Computed values

unsupported 6-cation-layer HfO2 (-111) slab cleaved from the monoclinic P21/c phase, 2 substitutional Gd (surface-layer Hf site) and 1 V_O per 44 Å² supercell, clean slab by one-shot HSE06 on r2SCAN+rVV10 orbitals and geometries (remark: not checked against measurements) -> E_sol vs. Gd2O3 (bixbyite, consumed) and HfO2 (monoclinic, released) -0.424 eV per Gd